Simulation summary

According to rev-vdW-DF2, CH₃C(CH₂)(O)C(CH₂)CH₂* on Ru(10-11) has a minimum adsorbate–surface C–Ru distance of 2.11 angstrom, a minimum adsorbate–surface H–Ru distance of 2.00 angstrom, a minimum adsorbate–surface O–Ru distance of 2.01 angstrom, a largest C-C bond length inside the adsorbate of 1.55 angstrom, a length of the C–H bond in the adsorbed state of 1.15 angstrom and a length of the C–O bond in the adsorbed state of 1.45 angstrom.